r²SCAN predicts that Pd4Ca2Sb3 in Cmce has a ⟨q_Bader⟩(Ca) of 1.41 e, a ⟨q_Bader⟩(Pd) of -0.66 e and a ⟨q_Bader⟩(Sb) of -0.07 e.